Calculated properties

compound  symmetry  system  theory  remark  result  observed
Ti  -  (001) film, about 12 Å thick, with Sb for the outermost Ti  PBEsol  -  electronic density of states near the Fermi level (within about 0.2 eV) 1.058 states/eV per atom  -
Pt2Si  Fmmm  Ni substituting for Pt, under +1.2% of biaxial strain in the (110) plane, 1 in 16  SevenNet-0 (machine-learned potential)  -  substitutional energy 0.29 eV  -
SnTi3Se8  P-3m1, trigonal  freestanding sheet, 1L nanosheet  LDA  -  work function Φ 5.46 eV  -
Mo2S3Se  P21/m, monoclinic  -  HSE06@PBE  -  calculated minimum direct band gap 1.773 eV  -
PbSnSe2  -  freestanding sheet  PBE  doubtful  ionization potential 4.08 eV  -
Al2Si2O7  C2/c, monoclinic  (001) slab, 13.2 Å slab  PBEsol  -  ionization potential 6.89 eV  -
Hf2Ti6C5  R-3m  -  SevenNet-l3i5 (machine-learned potential)  -  θ_D from elastic constants 489.9 K  -
GaInCu2Se4  I-4, tetragonal  Sn at the Ga position (SnGa), 1 out of 4  PET-MAD-S 1.6+D3(BJ) (machine-learned potential)  -  substitutional energy 1.34 eV  -
alpha-quartz silicon dioxide  -  (0001) slab, 9.1 Å slab  PBE+D3(BJ)  -  ionization potential 8.35 eV  SiO2 (amorphous): ionisation energy 9.4 eV
Bi2Au  Fm-3m, cubic  (111) slab, 8.2 Å slab  MACE-MPA-0 (machine-learned potential)  -  surface formation energy 0.31 J/m2  -
ferric oxychloride  Pmmn, orthorhombic  freestanding sheet, 2L  rev-vdW-DF2  not the ground state  work function Φ 6.59 eV  -
Zn2CdSe3  P3m1, trigonal  Bi at the Se position (BiSe) (next to 4 Zn), 1 out of 12  rev-vdW-DF2  doubtful: the moment doesn't fit the electron count, so bands are partly filled on this k-mesh  total magnetic moment per cell 0.554 Bohr magnetons; maximum local spin moment 0.151 Bohr magnetons  -
Sn3HfS8  R-3m, rhombohedral  P at the S position (PS) (next to 3 Sn), 1 out of 32  r2SCAN  -  a-axis lattice constant 7.422 Å; lattice constant c 17.97 Å; mean dopant-site bond length (CN = 3) 2.584 Å; volume change per atom 0.608 %  -
calcium metavanadate  C2/m, monoclinic  -  PBE  -  enthalpy of formation -2.64 eV/atom  formation enthalpy -2.6824 eV/atom (single crystal, 298 K)
Bi3SbSe3Te3  -  neutral missing Te atom (VTe) (next to 4 Bi and 2 Sb) in a sheet, 20-atom supercell  PBEsol  doubtful  total magnetic moment per cell 0.216 Bohr magnetons; maximum local spin moment 0.034 Bohr magnetons  -
HgY  Pm-3m, cubic  -  r2SCAN  -  a-axis lattice constant 3.706 Å  a = 3.677 Å (CsCl type)
zirconium titanate  Pc, monoclinic  (010) slab, 14.8 Å slab  LDA  -  surface formation energy 1.39 J/m2  -
NaAlGe  P4/nmm  (100) surface, 6.2 Å film  PBE  doubtful: it includes the strain energy of another functional's geometry  surface formation energy 0.59 J/m2  -
Ga2TeSe  P63mc  sheet, 2 layers  revTPSS  doubtful  CBM depth below vacuum 3.76 eV  -
anatase TiO2  I41/amd  (100) surface, 5.7 Å film  HSE06  -  calculated minimum direct band gap 4.147 eV  bulk TiO2 (anatase, I41/amd): smallest direct gap 3.5 eV
SnIn3  Cm, monoclinic  (010) slab, 5.5 Å slab  PBE  doubtful: it includes the strain energy of another functional's geometry  surface formation energy 0.30 J/m2  -
FeB-type TiSi  Pnma  -  WC  doubtful: it includes the strain energy of another functional's geometry  enthalpy of formation -0.82 eV/atom  formation enthalpy -39.2 kcal/mol (298 K)
InGaN2  P3m1  neutral In vacancy (site 2 of 2), 32-atom cell  PBEsol  doubtful: the moment doesn't fit the electron count, so bands are partly filled on this k-mesh  total magnetic moment per cell 2.245 Bohr magnetons; maximum local spin moment 0.445 Bohr magnetons  -
Al2GaAsSb2  Imm2, orthorhombic  (010) slab, 19.1 Å slab  PBE0@PBE  -  calculated bandgap 1.77 eV  -